Compound & Space group & System & Method & Result \\
\hline
HfZrSe4 & Pc & +2% biaxial strain in the (010) plane, other dimensions held & PBE & average nearest-neighbour interatomic distance 2.670 Å; minimum first-shell coordination distance d$_{min}$ of Zr 2.615 Å; distance from Zr to its farthest first-shell neighbor 2.905 Å \\
ordered W$_{0.5}$Mo$_{0.5}$Se$_{0.5}$STe$_{0.5}$ & - & 2D sheet, -0.8% uniaxial strain along a shortest lattice vector & PBEsol & ΔE vs. the undeformed cell 0.840 meV/atom; uniaxial stress as force per unit width (positive for tension) -1.018 N/m \\